## tetragonal Mn4RuV5 (P4/mmm), spin polarization neglected
r²SCAN results
atomic volume: 12.0 Å^3/atom